{"formula": "the Σ5 (430)/(100)[001] asymmetric tilt grain boundary in bcc Mo", "xc": "DFT (r2SCAN)", "remark": "not checked against measurements", "W_sep (work of separation) [J/m²]": 4.58}
{"formula": "amorphous InGaZnO4 generated with a cooling rate of 270 K/ps", "case": "O atom (neighbours Ga at 1.86 Å (which has 4 O), In at 2.08 Å (5 O), Zn at 2.24 Å (6 O), In at 2.30 Å (4 O); 3.53 Å from the defect) at an O vacancy holding one H (charge -1; as H on metal; the missing O was bonded to 2 In, 1 Ga and 1 Zn; nearest metals In at 1.9 Å, Ga at 1.9 Å, Zn at 2.0 Å, In at 2.7 Å and Ga at 3.6 Å)", "xc": "DFT (r2SCAN)", "remark": "such values missed their lab check; a learned potential made the glass; it may ionize in a larger cell; metals trap two of the electrons, and in HSE06 such forms are almost never as stable as charge +1", "nuclear quadrupole coupling constant C_Q of ¹⁷O [MHz]": -3.05, "ηQ": 0.34}
{"formula": "gaseous GeHBr2", "case": "name: dibromogermyl radical", "xc": "ωB97M-V without VV10//ωB97X-D3(BJ)", "remark": "not checked against measurements", "mean static electronic polarisability [Å³]": 11.7}
{"formula": "SiF2I_ad → SiFI_ad + F_ad on IrSi (011) (Si-terminated, axes b < a < c)", "xc": "rev-vdW-DF2", "remark": "not checked against measurements", "reaction energy with each species adsorbed separately [eV]": -0.52}
{"formula": "w-AlN", "case": "O replacing N, lowest-energy structure taken separately for each charge", "xc": "hybrid DFT (HSE06)", "remark": "not checked against measurements", "trap level Et − Ev (+/-) [eV]": 5.15, "dε(+1/-1)/dP, referenced to the VBM [meV/GPa]": 19, "shift per unit pressure of the (+1/-1) trap depth measured from the conduction band edge, EC − ET [meV/GPa]": 25}
{"formula": "diamond cubic Si", "sg": "Fd-3m", "case": "interstitial Pt, charge +1, spin 1/2, about C2h symmetry, nucleus: Si with 4 Si at 2.36 to 2.37 Å, 5.96 Å from the atom with the most spin, mean of 4 alike", "xc": "r²SCAN on HSE06 geometries", "remark": "probably depends on the cell's size", "local spin population from Voronoi analysis [electrons]": 0.012}
{"formula": "Hf0.5Zr0.5O2 in the non-polar Pbcn phase with Mo substituting on 12.5% of cation sites and cation vacancies on 6.25% of cation sites compensating the charge", "case": "fully relaxed, single Zr14Hf12Mo4O64 SQS", "xc": "r²SCAN+rVV10", "volume per cation [Å³]": 34.49}
{"formula": "a-HfO2 with a surface OH coverage of 6.7 per nm²", "case": "reaction Hf(NEtMe)4 → HfC12H32N4(H)* (in which the surface's O-H bond parts, with what it took from the surface in brackets; Hf(NEtMe)4 = tetrakis(ethylmethylamido)hafnium) at a full inhibitor layer of acetic acid (bound by AcOH + OH* → C2H3O2* + H2O; 6.7 per nm²), less one molecule per cell,, in-plane cell area 1.19 nm², pressure of the gas 10 Pa", "xc": "transition-state theory on optB88-vdW//r²SCAN+rVV10", "remark": "not checked against measurements; one patch of a glass that a learned potential made; with estimated vibrations", "base-10 logarithm of the reverse rate coefficient in s⁻¹ at 250 °C": -2.2}